First-principles data

Within HSE06 hybrid DFT, Sr₂CuS₃ (Immm) is found to have a formation energy of -1.6 eV atom⁻¹.
Sr₃AuN (Pm-3m) was studied in r2SCAN meta-GGA, where its formation energy equals -0.6 eV atom⁻¹.
SrBe₂PAs (I4mm) was studied in DFT-LDA, where its formation energy equals -0.7 eV atom⁻¹.
SrNi₂Al (R-3m) was studied in PET-OMat-S (machine-learned potential), where its formation energy equals -0.4 eV atom⁻¹.